Simulation summary

| Crystal | Space group | Theory | Remark | Result |
|---|---|---|---|---|
| Zn6Pd3ZrHf2 | Imm2 | PET-MAD-S 1.6 (machine-learned potential) | - | G_H 27.08 GPa; Young's modulus (Voigt–Reuss–Hill average) 75.87 GPa; Poisson's ratio (Voigt–Reuss–Hill average) 0.401; longitudinal acoustic velocity (polycrystalline average) 4.018 km/s; isotropic aggregate V_S 1.633 km/s; elastic Debye temperature θ_D 219.3 K |
| CuIrSc2 | Fm-3m | PET-OMAD-S (machine-learned potential) | - | G_H 48.19 GPa; Young's modulus (Voigt–Reuss–Hill average) 128.6 GPa; C11 170.2 GPa; C12 108.7 GPa; C44 65.12 GPa; Poisson's ratio (Voigt–Reuss–Hill average) 0.334 |
| Cu2TeBr6 | R-3 | optPBE-vdW | - | G_H 7.04 GPa; Young's modulus (Voigt–Reuss–Hill average) 18.24 GPa; C11 34.61 GPa; C12 13.50 GPa; C13 6.58 GPa |
| AlAgIrNb | F-43m | HSE06 | - | G_H 24.70 GPa; Young's modulus (Voigt–Reuss–Hill average) 71.22 GPa; C11 209.0 GPa; C12 201.7 GPa; C44 65.78 GPa; Poisson's ratio (Voigt–Reuss–Hill average) 0.442 |
| SnZn4GeO8 | F-43m | rigid-ion Morse (force field) | - | G_H 62.21 GPa; Young's modulus (Voigt–Reuss–Hill average) 165.3 GPa; C11 204.3 GPa; C12 138.3 GPa; C44 94.95 GPa; Poisson's ratio (Voigt–Reuss–Hill average) 0.328 |
| WCoRu | Imm2 | PET-OMat-S (machine-learned potential) | - | G_H 92.10 GPa; Young's modulus (Voigt–Reuss–Hill average) 246.4 GPa; Poisson's ratio (Voigt–Reuss–Hill average) 0.338; longitudinal acoustic velocity (polycrystalline average) 5.182 km/s; isotropic aggregate V_S 2.564 km/s; elastic Debye temperature θ_D 359.1 K |
| CoPt3 | I4/mmm | PET-OMat-S (machine-learned potential) | - | G_H 74.02 GPa; Young's modulus (Voigt–Reuss–Hill average) 199.0 GPa; C11 277.0 GPa; C12 184.6 GPa; C13 177.1 GPa; C33 284.0 GPa |
| Ti3Ag4 | I4/mmm | PET-OMat-S (machine-learned potential) | - | G_H 35.66 GPa; Young's modulus (Voigt–Reuss–Hill average) 96.45 GPa; C11 124.8 GPa; C12 115.4 GPa; C13 86.46 GPa; C33 155.1 GPa |
| CuInLa2Si2 | P-6m2 | MACE-MPA-0 (machine-learned potential) | - | G_H 40.36 GPa; Young's modulus (Voigt–Reuss–Hill average) 100.9 GPa; C11 140.5 GPa; C12 57.05 GPa; C13 40.36 GPa; C33 78.99 GPa |
| RhRuZrSc | F-43m | MACE-MPA-0 (machine-learned potential) | - | G_H 65.15 GPa; Young's modulus (Voigt–Reuss–Hill average) 171.8 GPa; C11 261.2 GPa; C12 105.5 GPa; C44 57.83 GPa; Poisson's ratio (Voigt–Reuss–Hill average) 0.318 |
| Zn4NbTi | F-43m | MACE-MPA-0 (machine-learned potential) | - | G_H 67.24 GPa; Young's modulus (Voigt–Reuss–Hill average) 173.0 GPa; C11 228.9 GPa; C12 88.28 GPa; C44 65.27 GPa; Poisson's ratio (Voigt–Reuss–Hill average) 0.287 |
| Sr4Ir4AlGaSi2 | I4mm | PET-MAD-S 1.6 (machine-learned potential) | - | G_H 43.91 GPa; Young's modulus (Voigt–Reuss–Hill average) 103.7 GPa; highest zone-center phonon frequency of the computed cell 377.5 cm-1; Sr2Ir2GaSi–Sr2Ir2AlSi mixing energy (P4mm endmembers as reference) -0.977 meV atom⁻¹; Poisson's ratio (Voigt–Reuss–Hill average) 0.181; longitudinal acoustic velocity (polycrystalline average) 3.886 km/s |
| ZnRbAs | P-6m2 | MACE-MPA-0 (machine-learned potential) | - | G_H 18.04 GPa; Young's modulus (Voigt–Reuss–Hill average) 45.19 GPa; C11 81.45 GPa; C12 31.24 GPa; C13 10.54 GPa; C33 36.63 GPa |
| In2Pd | P4/mmm | SevenNet-l3i5 (machine-learned potential) | - | G_H 8.99 GPa; Young's modulus (Voigt–Reuss–Hill average) 25.75 GPa; C11 76.96 GPa; C12 50.40 GPa; C13 52.48 GPa; C33 111.0 GPa |
| Zn2Mg2La | I4/mmm | PET-MAD-S 1.6 (machine-learned potential) | doubtful: the cell is unstable against strain in DFT | G_H 17.43 GPa; Young's modulus (Voigt–Reuss–Hill average) 47.28 GPa; C11 63.92 GPa; C12 58.21 GPa; C13 42.42 GPa; C33 79.26 GPa |
| Zr2HfN2 | Immm | PET-MAD-S 1.6 (machine-learned potential) | - | G_H 113.5 GPa; Young's modulus (Voigt–Reuss–Hill average) 278.7 GPa; Poisson's ratio (Voigt–Reuss–Hill average) 0.228; longitudinal acoustic velocity (polycrystalline average) 6.012 km/s; isotropic aggregate V_S 3.568 km/s; elastic Debye temperature θ_D 482.5 K |
| YInSc2N4 | P4mm | PET-OMAD-S+D3(BJ) (machine-learned potential) | - | G_H 128.3 GPa; Young's modulus (Voigt–Reuss–Hill average) 314.8 GPa; C11 385.7 GPa; C12 91.26 GPa; C13 108.6 GPa; C33 341.1 GPa |
| Sr2CuO2I | R-3m | PBEsol | - | G_H 19.31 GPa; Young's modulus (Voigt–Reuss–Hill average) 51.31 GPa; C11 82.77 GPa; C12 40.15 GPa; C13 30.70 GPa |
| Mg3BN3 | P4/mmm | optB88-vdW | - | G_H 55.28 GPa; Young's modulus (Voigt–Reuss–Hill average) 142.2 GPa; C11 271.1 GPa; C12 9.04 GPa; C13 44.38 GPa |
| AgFrO2 | Cmcm | PBEsol | - | G_H 10.45 GPa; Young's modulus (Voigt–Reuss–Hill average) 27.96 GPa; highest zone-center phonon frequency of the computed cell 583.0 cm-1; Poisson's ratio (Voigt–Reuss–Hill average) 0.337; longitudinal acoustic velocity (polycrystalline average) 2.638 km/s; isotropic aggregate V_S 1.307 km/s |
| LaCaS2 | R-3m | PET-OMat-S (machine-learned potential) | - | G_H 38.66 GPa; Young's modulus (Voigt–Reuss–Hill average) 96.93 GPa; C11 115.4 GPa; C12 35.03 GPa; C13 47.62 GPa; C33 98.92 GPa |
| VGaLi2O4 | I-4 | PBEsol | - | G_H 34.42 GPa; Young's modulus (Voigt–Reuss–Hill average) 91.24 GPa; C11 100.4 GPa; C12 72.41 GPa; C13 79.51 GPa; C33 132.0 GPa |
| NbTaGa2O8 | Cm | PBEsol | - | G_H 64.75 GPa; Young's modulus (Voigt–Reuss–Hill average) 174.0 GPa; highest zone-center phonon frequency of the computed cell 918.2 cm-1; GaNbO4–GaTaO4 mixing energy (C2/m endmembers as reference) 0.150 meV atom⁻¹; Poisson's ratio (Voigt–Reuss–Hill average) 0.343; longitudinal acoustic velocity (polycrystalline average) 6.715 km/s |
| In5P2As3 | Imm2 | PBEsol | - | G_H 28.54 GPa; Young's modulus (Voigt–Reuss–Hill average) 73.83 GPa; Poisson's ratio (Voigt–Reuss–Hill average) 0.293; hardness (Vickers, empirical estimate) 4.309 GPa; longitudinal acoustic velocity (polycrystalline average) 4.298 km/s; isotropic aggregate V_S 2.323 km/s |